We ran harmonic transition-state theory on RPBE//rev-vdW-DF2 on the reaction Al(N(CH3)3)* → Al* + N(CH3)3* on W(110) (remark: the barrier may be too low, as DFT didn't follow the whole path) and found that its log10 of the forward rate coefficient in s⁻¹ at 200 °C is 1.5, its log10 of the forward rate coefficient in s⁻¹ at 300 °C is 3.6, its log10 of the forward rate coefficient in s⁻¹ at 400 °C is 5.0 and its lg(k_rev/s⁻¹) at 300 °C, site-normalised, unit coverages is 10.7.

We ran r²SCAN-D4/SMD//B3LYP-D4 with 12 explicit outer waters on the aqueous-phase deprotonation step [HfF₃(OH)(H₂O)₂] → [HfF₃(OH)₂(H₂O)]⁻ + H⁺ (remark: the same calculation in ωB97M-V/SMD missed its lab check; the method's mean absolute error on like measurements is 2.6 log units) and found that its pK_a at 25 °C is 5.2.

We ran transition-state theory on r²SCAN+rVV10 on a single Cu atom adsorbed on Mo(110) at a biaxial strain of −1.5% (remark: not checked against measurements) and found that its single-path hopping rate in the most favorable direction at 25 °C is 5.5e+07 s⁻¹, its single-path hopping rate in the most favorable direction at 100 °C is 4e+08 s⁻¹, its single-path hopping rate in the most favorable direction at 250 °C is 3.9e+09 s⁻¹ and its single-path hopping rate in the most favorable direction at 400 °C is 1.4e+10 s⁻¹.

We ran DFT-HSE06 on the O_N–V_N complex in disilicon dinitride oxide (Si₂N₂O) [Cmc2₁, No. 36] (most favourable atomic arrangement for each defect charge) (remark: not checked against measurements) and found that its lowest principal elastic dipole moment at charge -2 and E_F = E_v (positive sign: defect expands the lattice) is -12.4 eV, its second-largest principal value of the elastic dipole tensor P_ij at q = -2 with the Fermi level at the valence band edge (positive sign for expansion) is 7.7 eV and its largest eigenvalue of the defect force-dipole tensor at charge -2, with the Fermi level at the valence band edge (positive when the defect expands the lattice) is 23.1 eV.